Calculated properties

formula  space group  system  functional  remark  result
CuTa2Sb3  P-4m2  -  HSE06  -  ΔE_f -0.14 eV atom⁻¹
Mg2ZnCd3Se3Te3  #8  -  HSE06  -  m_e* 0.15 m0
LaSnSiSb  Pmmm  -  r²SCAN  -  theoretical E_gap 0.00 eV
W4ZnGeC2  #187  -  PBEsol  -  electrical resistivity at 300 K 32.9 micro-ohm cm
K2LiAgThO4  Cm  -  mTASK  -  m_e* 1.56 m0
dihafnium sulfide  #194  -1.2% biaxial strain in the (10-10) plane  HSE12s+SOC  -  V/N 19.1 A^3/atom
BaPt2Cu2  #139  -  r2SCAN+SOC  -  ΔE_f -0.31 eV atom⁻¹
BeZnCd2SeTe3  #38  -  PBEsol  doubtful  direction-averaged optical dielectric constant 8.445; static refractive index n(0) averaged over directions 2.906
SiGeS2Se2  #4  -  HSE06+D3(BJ)  -  theoretical E_gap 2.93 eV
PtPdSi  #216  -  PET-OMAD-S (machine-learned potential)  -  aggregate compressional wave velocity V_P 4.561 km/s; transverse sound velocity v_t of the polycrystalline aggregate 1.846 km/s; Θ_D (elastic) 251.9 K
CuHg2AlTeS3  P1  -  MACE-MPA-0 (machine-learned potential)  -  VRH shear modulus G 17.06 GPa; Hill-averaged Young's modulus 45.56 GPa; Hill-averaged Poisson ratio 0.335; aggregate compressional wave velocity V_P 3.401 km/s; transverse sound velocity v_t of the polycrystalline aggregate 1.693 km/s; Θ_D (elastic) 193.6 K
EuMn2As2  #164  -  HSE12s  not the ground state; doubtful  V/N 24.6 A^3/atom
Cs2PbBr6  #225  -  HSE06  -  theoretical density 4.473 g/cm³; mean NN distance 2.985 Å; a-axis length 11.22 Å; average distance from the Pb site to its 6 nearest neighbors 2.704 Å
Cd2ZnSTe2  Imm2  -  HSE06  -  theoretical smallest direct gap 1.439 eV
HfNb2O7  #205  on the lattice of HfV2O7  PBEsol  -  static ε_r 11.4
Pb3HgSTe3  #160  -  PBEsol  without LO-TO splitting  highest phonon wavenumber at q = 0 (without LO–TO splitting) 180 cm⁻¹